DFT results

An O atom (bonded to 2 Ga and 1 Zn; 2.61 Å from the defect) at two interstitial H from a split H2 (charge 0; as one H on metal and a hydroxyl; the metals nearest to either H are Ga at 1.6 Å, Ga at 2.4 Å, Ga at 2.5 Å, Zn at 2.8 Å and Ga at 3.0 Å) in amorphous gallium zinc oxide with an atomic Ga:Zn ratio of 5:1 was studied in LAK on r2SCAN geometries (remark: such values missed their lab check; a learned potential made the glass), where its ¹⁷O QCC (C_Q) equals 3.52 MHz.
Within HSE06 on r2SCAN geometries, an O atom (bonded to 1 Ga and 2 Zn at 1.82 to 1.93 Å) in non-crystalline In–Ga–Zn oxide with [In]:[Ga]:[Zn] = 3:2:1 (defect-free, quenched sample 4) (remark: such values missed their lab check; a learned potential made the glass) is found to have a ¹⁷O QCC (C_Q) of -4.04 MHz.
An O atom (bonded to 3 In; 3.06 Å from the defect) at an O vacancy holding one H (charge +1; as H on metal; the missing O was bonded to 3 In and 1 Ga; nearest metals In at 2.1 Å, Ga at 2.2 Å, In at 2.2 Å, In at 2.5 Å and In at 3.4 Å) in amorphous indium gallium oxide with an atomic In:Ga ratio of 3:1 was studied in HSE06 on r2SCAN geometries (remark: such values missed their lab check; a learned potential made the glass), where its ¹⁷O QCC (C_Q) equals 5.02 MHz.
An O atom (bonded to 2 In, 1 Ga and 1 Zn; 2.50 Å from the defect) at interstitial H (charge +1; as a hydroxyl; nearest metals Ga at 2.4 Å, Ga at 2.8 Å, Ga at 2.8 Å, Zn at 2.8 Å and Ga at 2.9 Å) in amorphous In-Ga-Zn oxide (In:Ga:Zn = 1:2:1) was studied in DFT (r2SCAN) (remark: such values missed their lab check; a learned potential made the glass; includes a lasting rearrangement of the glass), where its ¹⁷O QCC (C_Q) equals 3.86 MHz and its electric field gradient asymmetry parameter equals 0.15.
An O atom (bonded to 1 In, 1 Ga and 1 Zn; 3.51 Å from the defect) at an O vacancy (charge +2; the missing O was bonded to 2 Ga and 1 Zn; nearest metals Ga at 2.0 Å, Ga at 2.3 Å, Ga at 2.6 Å, Zn at 2.7 Å and In at 3.4 Å) in amorphous In-Ga-Zn oxide (In:Ga:Zn = 1:4:1) was studied in DFT (r2SCAN) (remark: such values missed their lab check; a learned potential made the glass; includes a lasting rearrangement of the glass), where its ¹⁷O QCC (C_Q) equals -3.42 MHz and its electric field gradient asymmetry parameter equals 0.86.
An O atom (bonded to 1 In and 3 Zn at 1.91 to 2.26 Å) in amorphous indium zinc oxide with an atomic In:Zn ratio of 1:2 (defect-free, quenched sample 5) was studied in DFT (r2SCAN) (remark: such values missed their lab check; a learned potential made the glass), where its ¹⁷O QCC (C_Q) equals -1.51 MHz and its electric field gradient asymmetry parameter equals 0.02.
Within DFT (r2SCAN), an O atom (bonded to 1 In and 3 Zn; 3.02 Å from the defect) at an O vacancy holding two H (charge 0; as two H on metals; the missing O was bonded to 1 In and 2 Zn; nearest metals Zn at 2.0 Å, In at 2.1 Å, Zn at 2.3 Å, In at 3.4 Å and In at 3.4 Å) in amorphous indium zinc oxide with an atomic In:Zn ratio of 2:1 (remark: such values missed their lab check; a learned potential made the glass) is found to have a ¹⁷O QCC (C_Q) of 2.66 MHz and an electric field gradient asymmetry parameter of 0.53.
Within DFT (r2SCAN), an O atom (bonded to 1 In, 1 Ga and 1 Zn; 3.01 Å from the defect) at an O vacancy holding one H (charge -1; as H on metal; the missing O was bonded to 1 In, 1 Ga and 1 Zn; nearest metals Ga at 1.7 Å, In at 2.2 Å, Zn at 2.4 Å, Zn at 3.1 Å and Zn at 3.2 Å) in non-crystalline In–Ga–Zn oxide with [In]:[Ga]:[Zn] = 1:1:2 (remark: such values missed their lab check; a learned potential made the glass; it may ionize in a larger cell; metals trap two of the electrons, and in HSE06 such forms are almost never as stable as charge +1) is found to have a ¹⁷O QCC (C_Q) of 5.33 MHz and an electric field gradient asymmetry parameter of 0.81.
An O atom (bonded to 3 Ga; 3.12 Å from the defect) at interstitial H (charge +1; as a hydroxyl; nearest metals Ga at 2.4 Å, In at 2.6 Å, In at 2.6 Å, In at 2.7 Å and In at 2.9 Å) in amorphous indium gallium oxide with an atomic In:Ga ratio of 1:1 was studied in HSE06 on r2SCAN geometries (remark: such values missed their lab check; a learned potential made the glass), where its ¹⁷O QCC (C_Q) equals 5.27 MHz.
An O atom (bonded to 1 In, 1 Ga and 2 Zn; 2.93 Å from the defect) at an O vacancy holding one H (charge -1; as H on metal; the missing O was bonded to 1 Ga and 3 Zn; nearest metals Zn at 1.7 Å, Ga at 2.1 Å, Zn at 2.5 Å, Zn at 2.8 Å and In at 2.8 Å) in non-crystalline In–Ga–Zn oxide with [In]:[Ga]:[Zn] = 2:1:2 was studied in LAK on r2SCAN geometries (remark: such values missed their lab check; a learned potential made the glass; it may ionize in a larger cell; metals trap two of the electrons, and in HSE06 such forms are almost never as stable as charge +1; the sign means little, as η is near 1), where its ¹⁷O QCC (C_Q) equals 2.33 MHz.
An O atom (neighbours Ga at 1.82 Å (which has 4 O), Ga at 1.89 Å (4 O), In at 2.12 Å (6 O); 2.58 Å from the defect) at interstitial H (charge -1; as H on metal; nearest metals Ga at 1.7 Å, Zn at 1.7 Å, Zn at 2.7 Å, Ga at 3.3 Å and Ga at 3.3 Å) in amorphous InGaZnO4 was studied in DFT (r2SCAN) (remark: such values missed their lab check; a learned potential made the glass; usually not the lowest form at this charge; includes a lasting rearrangement of the glass), where its ¹⁷O QCC (C_Q) equals 5.12 MHz and its electric field gradient asymmetry parameter equals 0.75.
An O atom (bonded to 4 In at 2.13 to 2.46 Å) in a-In2O3 (defect-free, quenched sample 7) was studied in HSE06 on r2SCAN geometries (remark: such values missed their lab check; a learned potential made the glass; the sign means little, as η is near 1), where its ¹⁷O QCC (C_Q) equals -2.30 MHz.
Within DFT (r2SCAN), an O atom (bonded to 2 Ga and 1 Zn; 2.90 Å from the defect) at an O vacancy holding one H (charge +1; as H on metal; the missing O was bonded to 2 Ga and 1 Zn; nearest metals Ga at 1.8 Å, Zn at 2.1 Å, Ga at 2.8 Å, Zn at 2.9 Å and Ga at 3.2 Å) in amorphous gallium zinc oxide with an atomic Ga:Zn ratio of 1:1 (remark: such values missed their lab check; a learned potential made the glass) is found to have a ¹⁷O QCC (C_Q) of 5.92 MHz and an electric field gradient asymmetry parameter of 0.18.
An O atom (bonded to 2 In and 1 Ga; 2.94 Å from the defect) at an O vacancy holding one H (charge -1; as H on metal; the missing O was bonded to 3 In and 1 Ga; nearest metals Ga at 1.6 Å, In at 1.8 Å, In at 2.3 Å, In at 2.7 Å and In at 3.4 Å) in non-crystalline In–Ga–Zn oxide with [In]:[Ga]:[Zn] = 3:1:1 was studied in HSE06 on r2SCAN geometries (remark: such values missed their lab check; a learned potential made the glass; metals trap two of the electrons, and in HSE06 such forms are almost never as stable as charge +1), where its ¹⁷O QCC (C_Q) equals 5.88 MHz.
Within DFT (r2SCAN), an O atom (bonded to 1 In and 2 Ga at 1.84 to 2.09 Å) in non-crystalline In–Ga–Zn oxide with [In]:[Ga]:[Zn] = 2:3:1 (defect-free, quenched sample 8) (remark: such values missed their lab check; a learned potential made the glass) is found to have a ¹⁷O QCC (C_Q) of 5.33 MHz and an electric field gradient asymmetry parameter of 0.16.
Within LAK on r2SCAN geometries, an O atom (bonded to 4 In; 3.88 Å from the defect) at an O vacancy with one H 2.6 Å away (charge -1; as H on metal; the missing O was bonded to 3 In and 1 Zn; the metals nearest to the vacant site are Ga at 1.7 Å, In at 1.7 Å, In at 2.5 Å, In at 2.9 Å and Zn at 3.2 Å) in non-crystalline In–Ga–Zn oxide with [In]:[Ga]:[Zn] = 4:1:1 (remark: such values missed their lab check; a learned potential made the glass; metals trap two of the electrons, and in HSE06 such forms are almost never as stable as charge +1) is found to have a ¹⁷O QCC (C_Q) of -2.47 MHz.
Within DFT (r2SCAN), an O atom (bonded to 2 In and 1 Ga; 3.79 Å from the defect) at interstitial H (charge -1; as a hydroxyl; nearest metals Zn at 2.4 Å, Zn at 2.4 Å, Ga at 2.8 Å, In at 2.9 Å and Ga at 3.0 Å) in non-crystalline In–Ga–Zn oxide with [In]:[Ga]:[Zn] = 2:1:1 (remark: such values missed their lab check; a learned potential made the glass; it may ionize in a larger cell; metals trap two of the electrons, and in HSE06 such forms are almost never as stable as charge +1) is found to have a ¹⁷O QCC (C_Q) of 5.25 MHz and an electric field gradient asymmetry parameter of 0.38.
An O atom (bonded to 1 In and 2 Ga; 3.51 Å from the defect) at interstitial H (charge +1; as a hydroxyl; nearest metals Zn at 2.3 Å, In at 2.6 Å, Ga at 2.8 Å, Zn at 2.9 Å and Ga at 2.9 Å) in non-crystalline In–Ga–Zn oxide with [In]:[Ga]:[Zn] = 1:3:2 was studied in HSE06 on r2SCAN geometries (remark: such values missed their lab check; a learned potential made the glass; includes a lasting rearrangement of the glass), where its ¹⁷O QCC (C_Q) equals 5.14 MHz.
Within DFT (r2SCAN), an O atom (bonded to 4 Zn at 1.90 to 2.07 Å) in amorphous In-Zn oxide (In:Zn = 1:5) (defect-free, quenched sample 3) (remark: such values missed their lab check; a learned potential made the glass) is found to have a ¹⁷O QCC (C_Q) of 1.47 MHz and an electric field gradient asymmetry parameter of 0.52.
An O atom (bonded to 3 Ga; 3.55 Å from the defect) at interstitial H (charge -1; as H on metal; nearest metals Ga at 1.5 Å, Ga at 3.3 Å, Zn at 3.3 Å, Ga at 3.3 Å and Ga at 3.4 Å) in amorphous Ga-Zn oxide (Ga:Zn = 2:1) was studied in HSE06 on r2SCAN geometries (remark: such values missed their lab check; a learned potential made the glass; usually not the lowest form at this charge; includes a lasting rearrangement of the glass; the sign means little, as η is near 1), where its ¹⁷O QCC (C_Q) equals 5.00 MHz.
Within DFT (r2SCAN), an O atom (bonded to 3 In and 1 Zn at 2.03 to 2.22 Å) in non-crystalline In–Ga–Zn oxide with [In]:[Ga]:[Zn] = 5:1:3 (defect-free, quenched sample 6) (remark: such values missed their lab check; a learned potential made the glass) is found to have a ¹⁷O QCC (C_Q) of -1.33 MHz and an electric field gradient asymmetry parameter of 0.64.
Within HSE06 on r2SCAN geometries, an O atom (bonded to 1 In and 2 Ga; 3.20 Å from the defect) at an O vacancy (charge +2; the missing O was bonded to 1 In and 2 Ga; nearest metals Ga at 1.7 Å, Ga at 2.3 Å, In at 2.5 Å, Ga at 3.0 Å and Ga at 3.2 Å) in amorphous indium gallium oxide with an atomic In:Ga ratio of 1:5 (remark: such values missed their lab check; a learned potential made the glass) is found to have a ¹⁷O QCC (C_Q) of 4.30 MHz.
Within DFT (r2SCAN), an O atom (bonded to 1 In and 2 Ga at 1.87 to 2.18 Å) in amorphous indium gallium oxide with an atomic In:Ga ratio of 1:2 (defect-free, quenched sample 7) (remark: such values missed their lab check; a learned potential made the glass) is found to have a ¹⁷O QCC (C_Q) of 5.98 MHz and an electric field gradient asymmetry parameter of 0.36.
Within HSE06 on r2SCAN geometries, an O atom (bonded to 4 In; to 3 In without the defect; 3.15 Å from the defect) at interstitial H (charge -1; as a hydroxyl; nearest metals Ga at 2.4 Å, In at 2.6 Å, In at 2.7 Å, In at 2.7 Å and In at 3.2 Å) in non-crystalline In–Ga–Zn oxide with [In]:[Ga]:[Zn] = 10:1:1 (remark: such values missed their lab check; a learned potential made the glass; metals trap two of the electrons, and in HSE06 such forms are almost never as stable as charge +1; includes a lasting rearrangement of the glass) is found to have a ¹⁷O QCC (C_Q) of 1.90 MHz.